First-principles data

Within DFT-r2SCAN, the hcp Ru (10-13)[1-210] symmetrical tilt grain boundary containing Si (substitutional solute on the Ru site, 1.5 atoms nm⁻²) is found to have a minimum Si-Ru internuclear distance of 2.45 Å, a silicon solute charge by Bader partitioning of 0.38 e and an expansion normal to the boundary relative to the clean boundary of -0.02 Å.
Si substituting for Al at the Σ3 (112)[1-10] symmetric tilt grain boundary in CsCl-type RuAl (2.29 solute atoms per nm²) was studied in DFT-r2SCAN (remark: the solute's site lies off the boundary plane), where its minimum Si-Ru internuclear distance equals 2.49 Å, its minimum Si-Al internuclear distance equals 2.95 Å, its silicon solute charge by Bader partitioning equals 0.58 e and its expansion normal to the boundary relative to the clean boundary equals -0.03 Å.